First-principles data

Be$_{3}$Sc$_{2}$O$_{9}$B$_{2}$ (P3) by DFT-r2SCAN -> magnetic moment 0.0 μB/atom
RbPbBi (C2221) by DFT-r2SCAN -> magnetic moment 0.0 μB/atom
VMnKO$_{4}$ (P-3) by r²SCAN+U -> magnetic moment 0.0 μB/atom
CoBa$_{2}$O$_{4}$ (C2/m) by r²SCAN+U -> magnetic moment 0.0 μB/atom
VOF (Pnma) by DFT-r2SCAN -> magnetic moment 0.7 μB/atom
HfFe4Al8 (I4/mmm) by DFT-r2SCAN -> magnetic moment 0.5 μB/atom
ZrMgO$_{3}$ (R-3) by DFT-r2SCAN -> magnetic moment 0.0 μB/atom
LaAgAu (C2/m) by DFT-r2SCAN -> magnetic moment 0.0 μB/atom